First-principles data

compound, system, theory, remark, result
Cl on O's site in amorphous In-Zn oxide (In:Zn = 2:1), "at an O site originally bonded to In at 2.05 Å, In at 2.10 Å, In at 2.20 Å, In at 2.34 Å", HSE06 hybrid DFT, a learned potential made the glass; not checked against measurements; one site in one model; includes a lasting rearrangement of the glass, (+/-) thermodynamic transition level below the conduction band edge -1.60 eV
"threefold-coordinated C atom with one dangling bond and three Si neighbours, near the interface between SiO2 and the polar (0001) and (000-1) faces of 4H-SiC (model no. 3)", "C-face (000-1) 4H-SiC under study at interface 2 with SiO2, defect depth 1.0 Å in the 4H-SiC", r2SCAN meta-GGA, one site in one model; the same calculation in HSE06 failed its lab check, (0/-1) charge transition level above the VBM of 4H-SiC 1.48 eV
a-In–Ga–Zn–O with cation ratio In:Ga:Zn = 1:4:1, "O atom (bonded to 2 In and 1 Ga; 2.66 Å from the defect) at an O vacancy (charge +2; the missing O was bonded to 1 In and 2 Ga; nearest metals In at 2.2 Å, Ga at 2.7 Å, Ga at 2.8 Å, In at 3.3 Å and Ga at 3.5 Å)", r2SCAN meta-GGA, "not checked against measurements; a learned potential made the glass; without the cell's charged background, about 0.2 eV higher per unit of positive charge; with the core hole its sign may differ", initial-state O 1s core-level binding energy shift relative to the O average in the defect-free film -0.11 eV; change in the atom's initial-state O 1s binding energy on introducing the defect 0.21 eV
amorphous Al2O3 with 7.2 OH per nm², "C atom (bonded to 3 H and S) of intact adsorbed MeSH, coverage 0.90 per nm²", r²SCAN ΔSCF on r²SCAN+rVV10 geometries, "not checked against measurements; one small patch, and a learned potential made the glass; the surface is metastable, as it has a lower form", core-level C 1s binding-energy shift (relative to C bonded to 3 H and S in gaseous MeSH) -0.51 eV; initial-state part of the C 1s shift (relative to C bonded to 3 H and S in gaseous MeSH) 0.55 eV; final-state (screening) part of the C 1s shift (relative to C bonded to 3 H and S in gaseous MeSH) -1.06 eV
gas-phase reaction Zr(MeCp)(NEtMe)3 → Zr(MeCp)(NEtMe)2 + NEtMe, -, a collision-limit estimate on ωB97M-V//PBE0-D3(BJ), not checked against measurements, upper-limit estimate of log10(k∞ / s⁻¹) at T = 200 °C -17.3; upper-limit estimate of log10(k∞ / s⁻¹) at T = 300 °C -10.7; upper-limit estimate of log10(k∞ / s⁻¹) at T = 400 °C -6.1
DEA reaction of an isolated B(CF3) molecule yielding B⁻ and neutral CF3, -, PBE0-D3(BJ)//ωB97X-D3(BJ), not checked against measurements, thermodynamic energy threshold E_thr at 0 K 2.73 eV
cyclo[CH2CH2CH2CH2CH2CH2]* + * → cyclo[CH2CH2CH2CH2CH2CH]* + H* over Ir(111), -, rev-vdW-DF2, not checked against measurements, reaction energy with each species adsorbed separately -0.11 eV
gas-phase dissociative electron attachment e⁻ + SiHMeCl → SiMeCl⁻ + H, -, ωB97M-V//ωB97X-D3(BJ), not checked against measurements, thermodynamic energy threshold E_thr at 0 K 1.57 eV